## α-Al2O3, Cl-Ga pair (Cl(O)–Ga(Al)), charge +2, spin 1/2, about C1 symmetry, nucleus: O with 4 Al at 1.90 to 2.10 Å, 2.34 Å from the atom with the most spin
PBEsol on HSE06 geometries results
isotropic ¹⁷O hyperfine coupling a: -23.8 MHz
axial ¹⁷O hyperfine coupling b (A∥ = a + 2b): -47.2 MHz
quadrupole coupling eQVzz/h of ¹⁷O: -3.16 MHz
net spin on the atom (in its Voronoi cell): 0.294 electrons